First-principles data

Crystal; Symmetry; System; Functional; Remark; N(E) within ~0.2 eV of EF [states/eV per atom]
Ca-Au-Zn compound Ca2Au2Zn; P4/mbm; (100) surface plane, film 11.0 angstroms in thickness; PBEsol+D3; doubtful; 0.450